DFT results

optB88-vdW run on triclinic AgAu3Hg2O8 (P-1, triclinic) (remark: doubtful: it includes the strain energy of another functional's geometry) finished: alloy formation enthalpy from the I41/a parent compounds Ag2HgO4 and Au2HgO4 = -3.249 meV atom⁻¹